Computed values

aqueous cleavage of the Si-O bond of Si(OH)2F-OH by HF2⁻ with NH4⁺, 3 further explicit waters, etchant at 1 mol/L, its parts already together, associative path; LC-ωPBE-D3(BJ)/SMD//B3LYP-D4 (remark: this method missed its lab check; the change with temperature is unreliable); base-10 logarithm of the per-bond Eyring rate in s⁻¹ at 80 °C and a pre-associated etchant concentration of 1 mol L⁻¹: 6.1
clean Ru(0001) surface, N atom (bonded to 2 C and W, and to Ru of the surface) of intact adsorbed W(NtBu)2(NMe2)2, coverage 0.63 per nm²; RPBE ΔSCF on r2SCAN+rVV10 geometries (remark: its lab check passed, but had no case like this; partly dissociated, with a bond stretched by over 18%; at best metastable, as a reacted form is lower); N 1s BE (vs. E$_F$, one-point calibration to experiment): 398.09 eV
short-circuited Mo(110)/wurtzite Al$_{0.67}$Sc$_{0.33}$N(0001)/Mo(110) capacitor, 8 cation planes thick, ordered alloy with zigzag chains of the rarer cation, bcc Mo strained to fit the film, abrupt single-domain model, with Nb in place of the metal of the electrode's first plane at its top interface, polarized away from the top interface; RPBE on r2SCAN+rVV10 geometries (remark: not checked against measurements); shift of the top interface's electron barrier from the unmodified interface's: -0.33 eV
non-crystalline Ga-Zn oxide of metal composition Ga:Zn = 5:1, O atom (bonded to 3 Ga; 2.79 Å from the defect) at interstitial H (charge -1; as a hydroxyl; nearest metals Ga at 2.4 Å, Ga at 2.5 Å, Zn at 2.8 Å, Ga at 2.9 Å and Ga at 3.0 Å); HSE06 on r2SCAN geometries (remark: such values missed their lab check; a learned potential made the glass; metals trap two of the electrons; includes a lasting rearrangement of the glass); nuclear quadrupole coupling constant C_Q of ¹⁷O: 5.56 MHz